DFT results

| Compound | Space group | Method | Remark | Result |
|---|---|---|---|---|
| VH4O2ICl | Cm, no. 8 | DFT (PBEsol) | not the ground state | E_form -1.02 eV per atom |
| Ba2Ta15O32 | R-3, no. 148 | r2SCAN meta-GGA | - | elastic constant C33 206.8 GPa; elastic constant C44 78.40 GPa; Poisson's ratio (Hill) 0.272; polycrystalline longitudinal sound velocity 5.202 km s⁻¹; vt (polycrystal) 2.913 km s⁻¹; elastic-constant Debye temperature TD 413.0 K |